First-principles data

1. Mo2SSe3 [P2/m, #10], two-dimensional crystal, 3-layer-thick film: LAK (remark: doubtful) ionization energy 4.96 eV
2. TiMoCN [P3m1], B substituting for C (site 2 of 2), 1 in 8: r²SCAN lattice constant a 2.932 Å, lattice constant c 11.06 Å, mean distance from the doped site to its 6 nearest neighbours 2.223 Å, change in volume per atom 0.716 %
3. HfCoNiSi2(0 1 0) surface [C2/m, #12], 7.4 Å thin film: r²SCAN+rVV10 density of states within about 0.2 eV of the Fermi level 0.837 states/eV per atom
4. Bi2Nb2Te3Se5 [Pm, #6]: PBE+D3(BJ) volume 27.6 Å³/atom
5. HfZrS2Se2 [P3m1, #156], (0001) biaxial strain, ε∥ = +2.4%: PBE+D3(BJ) lattice constant a 3.759 Å, lattice constant c 11.69 Å
6. rutile molybdenum dioxide [P42/mnm, #136]: GGA-PBEsol largest spin moment on one atom 1.764 μB
7. PtSn4(0 0 1) surface [Ccce, #68], 12.8 Å thin film: rev-vdW-DF2 density of states within about 0.2 eV of the Fermi level 0.470 states/eV per atom
8. ferroelectric lithium niobate [R3c, #161]: WC calculated band gap 3.48 eV; vs observed: optical gap = 3.8 eV (single crystal, approximate, absorption edge at 330 nm)
9. MoAlSi(0001) surface [P3212, #153], 6.6 Å thin film: GGA-PBEsol calculated band gap 0.00 eV
10. Ge2SnN4 [Cc, #9]: GGA-PBE density 5.901 g/cm³, mean distance to the nearest neighbour 1.885 Å, lattice constant a 7.004 Å, lattice constant b 10.16 Å, lattice constant c 6.125 Å, β of the conventional cell 124.3 °
11. Sr2HfRuO6 [I4/m, #87]: MS2 density of states within about 0.4 eV of the Fermi level 0.237 states/eV per atom, spin polarisation near the Fermi level -94.38 %, largest spin moment on one atom 1.405 μB
12. corundum-type indium oxide(0001) surface [R-3c, #167], 7.3 Å thin film: rVV10 (remark: doubtful: it includes the strain energy of another functional's geometry) surface energy 1.42 J/m2
13. Ta2PdS6 [C2/m, #12]: rev-vdW-DF2 formation energy -1.07 eV/atom
14. hafnium silicon telluride (HfSiTe) [P4/nmm, #129], neutral V_Te, vs. pure elements, 24 atoms/cell: PET-OMAD-S (machine-learned potential) (remark: doubtful: it includes the strain energy of another functional's geometry) formation energy 2.92 eV
15. HZO (HfZrO4) [P-4m2, #115], Sc_Hf, 1 out of 4: GGA-PBE (remark: doubtful: it includes the strain energy of another functional's geometry) substitution energy 2.55 eV
16. Al2PAs [R3m], (11-20) surface, 13.8 Å film: PW91 ionization energy 5.39 eV
17. CoNiSi4 [P4/mmm], As substituting for Si, under -1% of biaxial strain in the (001) plane, 25% As: GGA-PBE density of states within about 0.4 eV of the Fermi level 0.312 states/eV per atom
18. NaCl-type scandium monosulfide: r²SCAN lattice constant a 5.217 Å, density 3.602 g/cm³, mean distance to the nearest neighbour 2.609 Å, shortest distance between two atoms 2.609 Å; vs observed: a = 5.165 Å (NaCl type), density = 3.59 g/cm³ (pycnometry)
19. greenockite (cadmium sulfide), (10-10) slab, 10.7 Å thin film: GGA-PBEsol calculated band gap 1.42 eV; vs observed: bulk CdS (wurtzite, P63mc): band gap = 2.42 eV (at Γ)
20. manganese phosphorus triselenide (MnPSe3) [C2/m, #12], two-dimensional crystal, 1-layer-thick film: rVV10 (remark: not the ground state) density of states within about 0.2 eV of the Fermi level 0.247 states/eV per atom, spin polarisation near the Fermi level 26.41 %, largest spin moment on one atom 4.258 μB
21. Nb4WCN4 [P3m1], S substituting for C, 1 in 4: r²SCAN+SOC density of states within about 0.4 eV of the Fermi level 0.168 states/eV per atom
22. TaC [P63mc], P substituting for C (site 1 of 2), 1 in 16: PET-OMat-S (machine-learned potential) substitution energy 0.32 eV
23. Sb3GaSeS3Te2 [Cm, #8]: r²SCAN+D3(BJ) formation energy -0.28 eV/atom
24. NbWSe3Te [P3m1, #156], neutral V_Se (site 2 of 3), vs. pure elements, 24 atoms/cell: rVV10 formation energy 2.36 eV
25. In3GaN4 [P3m1, #156], O_N (site 2 of 4), 1 out of 16: MACE-MPA-0 (machine-learned potential) substitution energy -2.71 eV
26. KCaCO3F(11-20) surface [P-6m2, #187], 7.7 Å thin film: r²SCAN (remark: doubtful: it includes the strain energy of another functional's geometry) surface energy 0.55 J/m2
27. Cd6S5Se [Cm, #8], As_S (site 5 of 5), doped with 10% arsenic: r²SCAN lattice constant a 22.06 Å, lattice constant b 4.151 Å, lattice constant c 6.879 Å, mean distance from the doped site to its 4 nearest neighbours 2.601 Å, change in volume per atom 0.867 %
28. hafnium titanate (HfTiO4) [Pc, #7]: HSE06 calculated widest gap near the Fermi level 4.775 eV, calculated gap between filled and empty levels 4.775 eV; vs observed: HfTiO4 (orthorhombic, Pbcn): optical gap = 3.42 eV (film, annealed, indirect allowed transition, XPS Hf:Ti 0.38:0.62, optical absorption)
29. MgCdSn2O6 [R3, #146]: GGA-PBEsol lattice constant a 5.393 Å, lattice constant c 14.41 Å, density 6.452 g/cm³, mean distance to the nearest neighbour 2.069 Å, mean distance from Sn to its 6 nearest neighbours 2.089 Å
30. alpha-cadmium sulfate(1 0 0) surface [Pmn21, #31], 13.1 Å thin film: GGA-PBE mean distance to the nearest neighbour 1.621 Å, distance between the film's outermost nuclei 12.21 Å, shortest distance between two atoms 1.483 Å
31. InGa4P3As2 [Cm, #8], neutral V_Ga (site 3 of 4), vs. pure elements, 30 atoms/cell: WC (remark: doubtful: it includes the strain energy of another functional's geometry) formation energy 3.37 eV
32. As2Se2S, two-dimensional crystal: HSE06@PBE calculated band gap 2.26 eV